DFT results

Formula, Space group, Case, Functional, Remark, Result
interstitial nitrogen just below the silicon-terminated (10-12) surface of NbSi2, -, "weakest-bound of 5 N_ads per cell (4.9 nm⁻²) taken to its lowest-energy site with depth between 2.15 and 4.3 Å, the rest remaining N_ads", rev-vdW-DF2, -, "maximum displacement of a substrate atom due to all N atoms in the supercell 1.07 Å; lattice distortion energy of the host per cell, induced by all N atoms together 3.40 eV"
reaction H2* → 2 H* on Ru/Si-terminated CsCl-type RuSi(110) precovered with 14.4 Si per nm², -, A = 0.97 nm², harmonic transition-state theory on rev-vdW-DF2, this method missed its lab check on clean surfaces' barriers, log10 of the forward rate constant in s⁻¹ at 200 °C 1.0; log10 of the forward rate constant in s⁻¹ at 300 °C 2.5; log10 of the forward rate constant in s⁻¹ at 400 °C 3.5; log10 of the reactive sticking probability at 300 °C -9.2
Cl/InP(110) with 10.9 Cl atoms nm⁻² adsorbed on the originally clean surface, -, cell area 1.47 nm², r2SCAN+rVV10, "a rebuilt layer, which a real surface needn't reach; from a provisional projection", "back-bond strength as mean ICOHP after modification, intact In–P bonds of surface In bonded to 1 added Cl -4.63 eV"
IGZO, P2/m, "Ga antisite on the Zn site neighboring a Zn antisite on the Ga site (Ga(Zn)–Zn(Ga)), ordered cations, spin moment of 1 μB in the +1 charge state and 0 μB in the 0 charge state, with the +1 state in a metastable geometry", DD-r2SCAN, -, trap level Et − Ev (0/+) 0.78 eV; trap depth Ec − Et (0/+) 3.30 eV
amorphous InZnO_x (In/Zn = 1/1), -, "In atom (bonded to 5 O and 1 H; to 6 O without the defect; 1.99 Å from the defect) at an O vacancy holding two H (charge +2; as one H on metal and a hydroxyl; the missing O was bonded to 3 In; nearest metals In at 1.9 Å, In at 2.3 Å, In at 2.7 Å, Zn at 3.3 Å and Zn at 3.4 Å)", r²SCAN, "such values missed their lab check, which had only other elements; a learned potential made the glass; includes a lasting rearrangement of the glass; the sign means little, as η is near 1", C_Q (e²qQ/h) of ¹¹⁵In 110 MHz; electric field gradient asymmetry parameter 0.94
niobium trialuminide, I4/mmm, In dopant on a Nb site (In(Nb)), r²SCAN, not checked against measurements, solution energy of In relative to bulk In and bulk Nb 4.38 eV
tungsten, Im-3m, "ordered alloy with Sb substituting for 1 of 16 W atoms, neutral W15Sb supercell, space group Pm-3m", r²SCAN, good to about 1 Å³, (V_alloy − V_host) per Sb atom 3.0 Å^3
HfSiO4, I41/amd, "P on Si's site next to a vacancy of Hf, charge 0, spin 1/2, about C1 symmetry, nucleus: O with 1 Si at 1.63 Å and 2 Hf at 2.10 to 2.33 Å, 2.76 Å from the atom with the most spin", HSE06, this charge is never the stable one, "isotropic ¹⁷O hyperfine constant A_iso -6.23 MHz; axial component of the ¹⁷O hyperfine tensor, (A∥ − A_iso)/2 -5.52 MHz; site spin magnetisation (Voronoi-cell integration) 0.029 electrons; s-orbital spin population in the atom's PAW sphere 0.001 electrons; p-projected spin magnetization within the atom's PAW sphere 0.026 electrons"
α-quartz SiO2, P3221, "B on Si's site next to interstitial Na, charge -1, spin 1/2, about C1 symmetry, nucleus: B with 4 O at 1.44 to 1.51 Å, part of the defect, 5.3 Å from the atom with the most spin", HSE06, this charge is never the stable one; in a test radical the isotropic part was over 25% off the all-electron value, isotropic hyperfine parameter a for ¹¹B 0.05 MHz; dipolar hyperfine coupling T of ¹¹B (A∥ = a_iso + 2T) 0.14 MHz
"hydroxylated monoclinic HfO2(-111), with 2.3 terminal OH, 2.3 bridging OH and 2.3 H2O per nm²", -, "surface O atom (bonded to 2 H and Hf; donating an H bond to O; 0.3 Å above the adsorbate-free surface's top heavy atom; one of 2 alike) beside intact adsorbed hexafluoroacetylacetone (enol), coverage 0.76 per nm²", HSE06 ΔSCF on r2SCAN+rVV10 geometries, "its lab check passed, but had no case like this; at best metastable, as a reacted form is lower; a bond of the surface opens", "EB(O 1s) (adsorbate-free surface E_vac = 0, calibrated to one experimental line) 538.19 eV; O 1s core-level shift with respect to the substrate line 3.47 eV"
"In-Ga-Zn oxide (amorphous, 2:3:1 metal atomic ratio)", -, "Ga atom (neighbours O at 1.86, 1.87 and 1.87 Å; H at 1.64 Å; nearest metal Ga at 3.01 Å; 1.64 Å from the defect) at interstitial H (charge -1; as H on metal; nearest metals Ga at 1.6 Å, In at 1.9 Å, Ga at 2.9 Å, In at 3.3 Å and Ga at 3.4 Å)", LAK on r2SCAN geometries, such values missed their lab check; a learned potential made the glass; usually not the lowest form at this charge; includes a lasting rearrangement of the glass, ⁷¹Ga C_Q -13.5 MHz; electric field gradient asymmetry parameter 0.52
bixbyite indium oxide, -, "Zr dopant on an In site neighboring interstitial O (Zr(In)–O(i)), charge 0, spin 1/2, on the In site with 6 O at a mean 2.19 Å, about C1 symmetry, nucleus: In with 6 O at 2.12 to 2.27 Å, 2.59 Å from the atom with the most spin", PBEsol on HSE06 geometries, this charge is never the stable one; the isotropic part lacks core polarization, "A_iso(¹¹⁵In) -49.2 MHz; axial component of the ¹¹⁵In hyperfine tensor, (A∥ − a_iso)/2 2.96 MHz"
Si–Si bond rupture on H₂O attack in aqueous medium (silicon represented by the cluster Si(SiH3)(OH)2–SiH3), -, "associative mechanism, in pure water, 6 extra water molecules treated explicitly", r2SCAN-D4/SMD//B3LYP-D4, "this method missed its lab check; in ωB97M-V/SMD it lies below a neighboring minimum, so is no barrier from that side", "Gibbs energy of activation for TS1 measured from the separated reactants (Si-O formation and H transfer, 25 °C) 55.6 kJ/mol"
"near-interface Si dangling bond (three N neighbours) with an extra H, Si3N4 on polar-face Al0.25Ga0.75N", -, "5.1 Å into amorphous Si3N4 from interface 2 (N face, (000-1), of Al0.25Ga0.75N)", HISS, one site in one model; a lower structure may be missing; not checked against measurements, binding energy relative to an isolated H atom with the Fermi level at midgap of Al0.25Ga0.75N (positive = bound) 4.10 eV; energy released on binding a free H atom with the Fermi level at the bottom of the Al0.25Ga0.75N conduction band 3.25 eV
cubic yttrium oxide, Ia-3, "Zn dopant on an Y site (Zn(Y)), charge -2, spin 1/2, on the Y site with 6 O at a mean 2.28 Å, about C1 symmetry, nucleus: O with 1 Zn at 2.00 Å and 3 Y at 2.24 to 2.29 Å, 2.0 Å from the atom with the most spin", r2SCAN on HSE06 geometries, this charge is never the stable one; in a test radical the isotropic part was over 25% off the all-electron value, "isotropic ¹⁷O hyperfine constant A_iso -43.0 MHz; axial component of the ¹⁷O hyperfine tensor, (A∥ − A_iso)/2 -7.17 MHz"
wurtzite GaN co-doped with Ca (25% of cation sites) and Sn (25% of cation sites), -, "cell relaxed to zero stress, single Ga24Ca12Sn12N48 SQS, all units switched together via the layered hexagonal phase", r2SCAN+rVV10, this method missed its lab check; real films switch at far lower fields, "intrinsic coercive field from max. dE/dP along the path, forward switching 23.5 MV/cm; backward-switching intrinsic Ec, from the steepest gradient of the energy–polarization path 21.2 MV/cm"
interstitial Ge in amorphous Ta40W35Si25, -, "largest interstitial voids as initial sites, relaxed, arithmetic mean over sites", r²SCAN, "not checked against measurements; a learned potential made the glass; an estimate, as the glass settled further at some sites; the glass settled further at some sites", E_sol (ref. bulk Ge) 0.78 eV
wurtzite gallium nitride, P63mc, "As dopant on a N site neighboring a Li dopant on a Ga site (As(N)–Li(Ga)), most stable geometry for each charge state", DD-r2SCAN, not checked against measurements, "trap level Et − Ev (2−/−) 2.42 eV; pressure coefficient of the (-1/-2) charge transition level with respect to the valence band edge 14 meV/GPa; pressure dependence of the (-1/-2) level depth below EC, d(EC − ET)/dP 24 meV/GPa"
"AlN (000-1) surface, H-covered", -, "reaction InCH3(g) + H* → InH(CH3)* (insertion in a surface bond) at a surface N atom, H on three of every four top atoms, 1.00 nm² cell", transition-state theory on r2SCAN+rVV10, not checked against measurements, "log_10 r for barrier crossing from the gas phase (r in s⁻¹ per unoccupied site, p = 1 Torr, T = 1100 °C) 1.7; log_10 r for barrier crossing from the gas phase (r in s⁻¹ per unoccupied site, p = 1 Torr, T = 1350 °C) 2.0; log_10 r for barrier crossing from the gas phase (r in s⁻¹ per unoccupied site, p = 1 Torr, T = 1600 °C) 2.2; decadic logarithm of the unimolecular rate constant (s⁻¹) for reaction of the adsorbed complex at 1100 °C 8.2; decadic logarithm of the unimolecular rate constant (s⁻¹) for reaction of the adsorbed complex at 1350 °C 9.0; decadic logarithm of the unimolecular rate constant (s⁻¹) for reaction of the adsorbed complex at 1600 °C 9.6"
CoCl2(10-14) slab with one more CoCl2 unit, -, "reaction Co(acac)2* → Co(acac)2(g) at the added Co atom (originally bonded to 4 Cl), cell area 1.49 nm²", r2SCAN+rVV10, not checked against measurements; another spin state is close in energy, energy change on desorption of the etch product 1.52 eV
rutile tin dioxide, P42/mnm, "F dopant on an O site neighboring an In dopant on a Sn site (F(O)–In(Sn)), charge +1, spin 1/2, about Cs symmetry, nucleus: F with 2 Sn at 2.16 to 2.17 Å and 1 In at 2.32 Å, part of the defect, 3.33 Å from the atom with the most spin", r2SCAN on HSE06 geometries, -, site spin magnetisation (Voronoi-cell integration) -0.001 electrons
V_Si plus added H close to the interface between Si4O5N2 and Si(001), -, 3.4 Å from interface 1 on the Si side, HSE06, one site in one model; a nearby site is lower; a lower state of another sort isn't counted; a broken-symmetry spin state; not checked against measurements, energy gain on capture of a free H atom (positive if bound) without change of the charge state 0 3.28 eV; dissociation energy to release a free H atom with the Fermi level at midgap of Si (positive if bound) 3.28 eV
reaction SiH3CH3* → CH3* + SiH3* on Ni/Si-terminated NiSi(111) precovered with 1.9 Me-amd per nm², -, "1.54 nm² cell, Me-amd: N,N'-dimethylacetamidinate", rev-vdW-DF2, "not checked against measurements; the layer rearranges into a higher form than its reference, and a lower one may exist; the search may have missed a lower arrangement of the layer", reaction energy at infinite separation of the adsorbed species -0.70 eV
fourth transition state in the aqueous cleavage of the W-O bond of WO2(OH)-OWO2OH (a cluster model of WO3) by H2O2 (keeping its O-O bond), -, "3 further explicit waters, etchant at 1 mol/L, a path on which the metal first binds the new group; at this point: H transfer", ωB97M-V/SMD//B3LYP-D4, -, WBI of the W–O bond to the leaving group 0.23; IAO atomic charge at the W centre 2.12 e; IAO-derived partial atomic charge on the O being displaced -0.86 e